DFT results

Task: estimate the r2SCAN molecular dynamics result for the recoil ejection of N from the surface of β-Si3N4(10-10) slab carrying 4.5 NH2 and 4.5 NH per square nanometer (one trajectory with 17.59 eV imparted along the outward normal to N lying 2.70 Å below the uppermost atom and held to the surface by 3 N-Si bonds, 1.32 nm² surface cell at 0 K).
Answer: magnetisation integrated within the N's atomic spheres at t = 3.53 fs 0.00 Bohr magnetons, magnetisation integrated within the N's atomic spheres at t = 7.42 fs 0.00 Bohr magnetons, magnetisation integrated within the N's atomic spheres at t = 11.32 fs 0.00 Bohr magnetons, magnetisation integrated within the N's atomic spheres at t = 17.73 fs 1.10 Bohr magnetons, magnetisation integrated within the N's atomic spheres at t = 26.86 fs 1.48 Bohr magnetons and magnetisation integrated within the N's atomic spheres at t = 37.25 fs 1.72 Bohr magnetons

Task: estimate the r2SCAN molecular dynamics result for the recoil ejection of N from the surface of (100) surface of TiN, initially bare, with 8.4 oxygen atoms added per square nanometer (one trajectory with 10.14 eV imparted along the outward normal to N lying 2.26 Å below the uppermost atom and held to the surface by 3 N-Ti bonds, 0.71 nm² surface cell at 0 K).
Answer: magnetisation integrated within the N's atomic spheres at t = 4.65 fs 0.00 Bohr magnetons, magnetisation integrated within the N's atomic spheres at t = 9.81 fs 0.00 Bohr magnetons, magnetisation integrated within the N's atomic spheres at t = 14.86 fs 0.65 Bohr magnetons, magnetisation integrated within the N's atomic spheres at t = 23.07 fs 1.09 Bohr magnetons, magnetisation integrated within the N's atomic spheres at t = 32.5 fs 1.36 Bohr magnetons and magnetisation integrated within the N's atomic spheres at t = 52.29 fs 1.63 Bohr magnetons

Q: What does r2SCAN molecular dynamics give for the recoil ejection of N from the surface of GaN(0001) with 75% of a monolayer of F, counted per top Ga atom (one trajectory with 11.44 eV imparted along the outward normal to N lying 2.34 Å below the uppermost atom and held to the surface by 4 N-Ga bonds, 1.05 nm² surface cell at 0 K)?
A: The magnetisation integrated within the N's atomic spheres at t = 4.37 fs is 0.00 Bohr magnetons, the magnetisation integrated within the N's atomic spheres at t = 9.12 fs is 0.00 Bohr magnetons, the magnetisation integrated within the N's atomic spheres at t = 13.68 fs is 0.11 Bohr magnetons, the magnetisation integrated within the N's atomic spheres at t = 20.43 fs is 0.99 Bohr magnetons, the magnetisation integrated within the N's atomic spheres at t = 29.15 fs is 1.40 Bohr magnetons and the magnetisation integrated within the N's atomic spheres at t = 40.68 fs is 1.71 Bohr magnetons.